At the r2SCAN level, La3Ag2Al7 [R-3m] shows an enthalpy of formation of -0.50 eV per atom.
According to r2SCAN, CaGa$_2$Al$_4$ [P4$_2$/mnm, No. 136] has an enthalpy of formation of -0.24 eV per atom.
According to r²SCAN+rVV10, Ba4In2O7 [Cmcm] has an enthalpy of formation of -2.44 eV per atom.
According to r2SCAN, BaAu$_5$In [R$\bar{3}$m, No. 166] has an enthalpy of formation of -0.48 eV per atom.